Simulation summary

beta-gallium(III) oxide in C2/m, Re_Ga defect, 6-fold O-coordinated Ga site, mean distance 2.00 Å, total magnetic moment 1 μB for q = +3 and 2 μB for q = +2; DD-r2SCAN; mass-weighted atomic displacement between the relaxed +3 and +2 charge states: 2.27 amu^½ Å; maximum displacement of any atom between the q = +3 and q = +2 geometries: 0.14 Å
3C-SiC in F-43m, interstitial C, net spin 0 μB at charge +2 and 1 μB at charge +1; HSE06; mass-weighted atomic displacement between the relaxed +2 and +1 charge states: 1.08 amu^½ Å; maximum displacement of any atom between the q = +2 and q = +1 geometries: 0.08 Å